N vacancy near the Si3N4/polar-Al0.25Ga0.75N interfaces, 2.3 Å from the N-face Al0.25Ga0.75N (000-1) interface (interface 2) into the amorphous Si3N4, bonded to 3 Si; HSE06 hybrid DFT (remark: one site in one model; the defect moves or rebonds away from this site; this method missed its lab check); isotropic Si-29 hyperfine coupling of the atom with the most spin (charge state -2): -1085.5 MHz
coplanar S vacancy pair on neighbouring sites in free-standing 1T-SnS2 monolayer; rev-vdW-DF2 (remark: the same atoms are lower as another defect; not checked against measurements); formation energy when neutral (from α-S): 2.65 eV; formation energy when neutral (Sn-rich): 1.54 eV; formation energy when neutral (S-rich): 2.65 eV
cyclic adsorbate cyclo[CCH(O)CH2CH2CCHCH2CH] on a Ru(0001) slab; RPBE//rev-vdW-DF2 (remark: the same calculation in rev-vdW-DF2 missed its lab check); formation energy (against H2O(g), CH4(g) and H2(g)): 10.61 eV
Rh1 Si1(011) (space group #62), outer planes as cut: Rh2/Rh2/Si2/Si2 at depths of 0.0/0.3/1.0/2.1 Å, axes: 5.6 × 3.1 × 6.4 Å; rev-vdW-DF2 (remark: not checked against measurements); surface energy (at mid-range chemical potentials): 2.9 J/m2; surface energy (Si-poor limit): 2.5 J/m2; surface energy (Si-rich limit): 3.3 J/m2
isolated system of one neutral beryllium atom and one neutral barium atom, lowest state identified, atoms colliding head-on, vs. initial relative kinetic energy; scalar-relativistic Hartree-Fock (remark: not checked against measurements); distance of closest approach (at 1000 eV): 0.3858 Å; distance of closest approach (at 3000 eV): 0.239 Å
gas-phase dissociative ionization e⁻ + SnCl4(OMe2) → SnCl3(OMe2) + Cl⁺ + 2 e⁻; r2SCAN-D4//ωB97X-D3(BJ) (remark: not checked against measurements); thermochemical threshold energy at 0 K: 16.39 eV
isolated system of one neutral niobium atom and one neutral platinum atom, lowest potential curve found, separated-atom asymptote set to zero; scalar-relativistic r2SCAN (remark: not checked against measurements; lacks spin-orbit coupling, which matters here); interaction energy (1.8 Å apart): -0.775 eV; interaction energy (2 Å apart): -3.982 eV
In on Mo's site in free-standing monolayer 2H-MoSe2; HSE06 hybrid DFT (remark: a lower bound, as the guest's own compounds aren't counted; not checked against measurements); formation energy when neutral (Mo-rich, with In from solid In): 4.50 eV; formation energy when neutral (Se-rich, with In from solid In): 2.19 eV
F on O's site in amorphous In-Ga-Zn oxide (In:Ga:Zn = 1:4:1), mean over sites; HSE06 (relaxed in HSE06) (remark: a learned potential made the glass; not checked against measurements; some of its traps are shallow in r2SCAN, and may ionise in a larger cell); transition level below conduction band (+1/-1): -0.44 eV
θ-Al2O3 (space group C2/m), Mg on Al's site next to interstitial H, in its lowest form at each charge; HSEsol (remark: the pair may not be bound; not checked against measurements); transition level above valence band (0/-2): 5.04 eV; pressure coefficient of the transition level's height above the valence band (0/-2): 15 meV/GPa; pressure coefficient of the transition level's depth below the conduction band (0/-2): 30 meV/GPa
Ge(100)-(2×1):H with one H bonded to each Ge of every dimer, band of the rock of CH3 bonded to N (the 2nd highest in wavenumber of 3 such; 3 modes per cell) at the reacting site after the step Ge-H* + Hf(NMe2)4 → Ge-Hf(NMe2)3* + HNMe2, 1.3 nm² surface cell; DFT (PBEsol) (remark: not checked against measurements; the product may have lower forms; rough, from few k-points); infrared intensity (per cell, summed over both in-plane directions): 4.2 km/mol
methylated a-SiO2 slab modeling SiOCH, bearing 2.8 Si-CH3 groups and 1.4 OH groups per nm², reaction C-H* + RuO4 → C-(RuO4·H)* at a full inhibitor layer of (dimethylamino)dimethyl(octyl)silane (bound by SiMe2(nOct)(NMe2) + H* → SiC10H23* + C2H7N; 0.7 per nm²), surface cell area 1.45 nm²; r2SCAN+rVV10 (remark: an unconfirmed saddle; one patch of a glass that a learned potential made; the slab may have a lower form); Bader charge of the reacting C atom at the transition state: -0.86 e; Bader charge of the reacting H atom at the transition state: 0.44 e
gas-phase ion-pair dissociation e⁻ + (CF3)2CHOH → (CF3)2COH⁺ + H⁻ + e⁻, parent molecule: hexafluoroisopropanol; PBE0-D3(BJ)//ωB97X-D3(BJ) (remark: not checked against measurements); thermochemical threshold energy at 0 K: 12.07 eV
one Sn atom on a free-standing 1H-WSe2 sheet with a WSe3 vacancy complex cut from the top side, three Se neighbours of the missing W being absent, saddle-point geometry for through-sheet diffusion; r2SCAN+rVV10; height above the sheet's mid-plane: -1.23 Å; Bader charge of Sn: 0.60 e; Hirshfeld moment of Sn: 0.00 μB; net spin moment: 0 μB; shortest Sn-Se distance: 2.57 Å; shortest Sn-W distance: 2.64 Å
a shorted capacitor of polar (Pca21) Hf0.5Zr0.5O2 (001) between Ta(001) electrodes, 8 cation planes thick, ordered alloy, bcc Ta strained to fit the film, abrupt single-domain model, polarization counted from cubic fluorite, at the interface that the polarization points away from; r2SCAN+rVV10 (remark: not checked against measurements); areal density of contacts from the film's O to the electrode's Ta: 15.1 per nm²; shortest length of contacts from the film's O to the electrode's Ta: 2.06 Å; mean length of contacts from the film's O to the electrode's Ta: 2.15 Å; areal density of contacts from the film's Zr to the electrode's Ta: 11.4 per nm²; shortest length of contacts from the film's Zr to the electrode's Ta: 2.88 Å; mean length of contacts from the film's Zr to the electrode's Ta: 3.49 Å
isolated Hf adatom on Ni(111); RPBE (remark: the same calculation in r2SCAN+rVV10 missed its lab check on metal adatoms); adsorption energy from the free atom (negative if bound): -5.911 eV
first transition state in the aqueous cleavage of the B-O bond of B(OH)2-OSi(OH)3 (a cluster model of borosilicate glass) by water, 3 further explicit waters, in pure water, associative path; at this point: B-O forms; ωB97M-V/SMD//B3LYP-D4; B-O Wiberg bond order (bond to the leaving group): 0.90; intrinsic atomic orbital charge on the central B: 0.93 e; intrinsic atomic orbital charge on the leaving O: -0.88 e; B-O Wiberg bond order (forming bond): 0.28
an extra H atom in amorphous W2N, mean over cells; r2SCAN on a learned potential's geometries (remark: a learned potential made the glass); mean hop length along the easiest endless path: 1.4 Å
gaseous W(SiMe3)F5, name: pentafluoro(trimethylsilyl)tungsten; PBE0-D3(BJ)//ωB97X-D3(BJ) (remark: not checked against measurements); vertical ionization energy: 9.58 eV; adiabatic ionization energy (the cation is rearranged): 6.83 eV; vertical electron affinity: 1.93 eV; adiabatic electron affinity: 2.58 eV; anion vertical detachment energy: 3.31 eV
gaseous RuBr2(CO), name: dibromo(carbonyl)ruthenium; ωB97M-V//ωB97X-D3(BJ) (remark: the singlet is spin-contaminated, so the true gap may differ much); electronic energy of the singlet relative to the triplet: 0.26 eV
interstitial C at the L1_2 Al3Sc Σ5 (210)[001] symmetric tilt grain boundary, 0.89 solute atoms/nm²; r2SCAN meta-GGA; shortest C-Al distance: 2.03 Å; shortest C-Sc distance: 2.24 Å; expansion normal to the boundary, relative to the clean one: 0.03 Å
(110) facet of CoSi2, Co/Si-terminated, with adsorbed CO, supercell area of 1.21 nm²; rev-vdW-DF2; work function (9.9 per nm²): 6.52 eV; mean Bader charge per adsorbate (9.9 per nm²): -0.55 e; work function (10.7 per nm²): 6.42 eV; mean Bader charge per adsorbate (10.7 per nm²): -0.53 e
ZB InP, P-site vacancy (V_P), net magnetization 0 μB (q = +3), 1 μB (q = +2); HISS (remark: one charge is never the lowest (negative U); such values missed their lab check); vertical emission energy if radiative (electron capture at charge +3): 0.62 eV; vertical photoionization energy (electron release from charge +2): 1.60 eV; vertical emission energy if radiative (hole capture at charge +2): 0.13 eV; vertical photoionization energy (hole release from charge +3): 1.10 eV
β-Si3N4(0001) with 6.0 NH2 and 6.0 NH per nm², C atom (in C2H6Ga; bonded to 3 H and Ga; one of 2 alike) of the adsorbed product of the step N-H* + GaMe3 → N-GaMe2* + CH4, coverage 0.67 per nm²; r2SCAN on r2SCAN+rVV10 geometries (remark: the product may have lower forms); Bader charge of C (ground state): -0.36 e; Bader charge of C (with the core hole, counting its charge): -1.21 e; adsorbate's gain of Bader electrons with the core hole (which overstates the charge transfer): 0.16; range of the initial-state C 1s shifts over the like atoms (highest less lowest): 0.23 eV